Compound	Case	Functional	Remark	Transition level above valence band of amorphous InGaZnO4 (+1/0) [eV]
C_O+H near the a-SiO₂/a-InGaZnO₄ interface (model 2)	a-InGaZnO₄ side of interface 1, d = 6.6 Å	TASK	one site in one model; a metastable level in HSE06; the glass itself may hold the carrier; the passivant doesn't stay bonded at the defect; includes a wider rearrangement of the stack; the same calculation in HSE06 missed its lab check	1.58